DFT results

bare W(110) surface, reaction Hf(NMe2)4 → Hf(NMe2)3* + NMe2* (Hf(NMe2)4 = tetrakis(dimethylamido)hafnium) at a full inhibitor layer of dichlorodimethylsilane (bound by SiMe2Cl2 → SiC2H6* + 2 Cl*; 2.0 per nm²), simulation cell cross-section 1.48 nm² by r²SCAN+rVV10 (remark: the inhibitors move aside, over an unknown barrier) => Bader charge of the reacting W atom at the transition state 0.38 e, Bader charge of the reacting Hf atom at the transition state 2.42 e, Bader charge of the reacting N atom at the transition state -1.20 e